Computed values

[MACE-MPA-0 (machine-learned potential)] ZrTaTi6Si8 in Pmm2: formation energy = -0.5 eV/atom
[PET-OMat-S (machine-learned potential)] Ga7N2P3As2 in #44: formation energy = -0.2 eV/atom
[DFT-LDA] BiSnSbTe4 in #160: formation energy = -0.2 eV/atom
[PET-OMat-S (machine-learned potential)] Nb4SbAsP2 in Pc: formation energy = -0.6 eV/atom
[DFT-LDA] Li2SbOF5 in #144 (remark: doubtful: it includes the strain energy of another functional's geometry): formation energy = -2.6 eV/atom
[GGA-PBEsol] Sn2PbMgO6 in #123: formation energy = -1.5 eV/atom
[PET-OMAD-S (machine-learned potential)] MgCaTe4 in #14: formation energy = -0.8 eV/atom
[PBE+D3(BJ)] NaLaS2 in R-3m (remark: doubtful: it includes the strain energy of another functional's geometry): formation energy = -2.0 eV/atom
[GGA-PBEsol] Zr2SnBaO6 in #25: formation energy = -3.0 eV/atom
[r2SCAN meta-GGA] AlGaCuS4, sheet (remark: doubtful: it includes the strain energy of another functional's geometry): formation energy = -0.7 eV/atom
[RPBE] SnGeO4 in #31 (remark: doubtful: it includes the strain energy of another functional's geometry): formation energy = -1.4 eV/atom
[SevenNet-0+D3(BJ) (machine-learned potential)] AuNa4KSb2 in #166: formation energy = -0.5 eV/atom
[r2SCAN meta-GGA] LiHTa2O6 in #146: formation energy = -2.5 eV/atom
[r2SCAN+D3(BJ)] Sn3HfS8 in #12: formation energy = -0.9 eV/atom
[r2SCAN meta-GGA] NaSi5 in #113: formation energy = 0.2 eV/atom
[MACE-MPA-0 (machine-learned potential)] HgPt3O6 in #65: formation energy = -0.6 eV/atom
[GGA-PBE] PtCoLa2Si2 in #59: formation energy = -0.8 eV/atom
[PBE+D3(BJ)] AlIn2N2As in #44 (remark: doubtful: it includes the strain energy of another functional's geometry): formation energy = -0.2 eV/atom
[DFT-LDA] monoclinic BiBaO3 in #12 (remark: doubtful: it includes the strain energy of another functional's geometry): formation energy = -2.2 eV/atom
[PBE+D3(BJ)] In2Te3 in #141: formation energy = -0.2 eV/atom [measured: In2Te3 (F-43m): formation enthalpy -47 kcal/mol (298 K)]
[r2SCAN meta-GGA] Pb3Y2Cd3 in #187 (remark: doubtful: it includes the strain energy of another functional's geometry): formation energy = -0.1 eV/atom
[GGA-PBE] SnHfTa2S4 in #187 (remark: doubtful: it includes the strain energy of another functional's geometry): formation energy = -0.8 eV/atom
[DFT-LDA] Ga4P3N in P-43m: formation energy = -0.4 eV/atom
[r2SCAN meta-GGA] NiRuSi4 in #123: formation energy = -0.4 eV/atom